Computed values

At the hybrid DFT (HSE06) level, Mo2Ag2CoAl3 in P4mm shows a calculated band gap Eg of 0.0 eV.
At the HSE06@PBE level, BaSrZr2O6 in Amm2 (-2% equibiaxial strain in (100)) shows a calculated band gap Eg of 5.1 eV.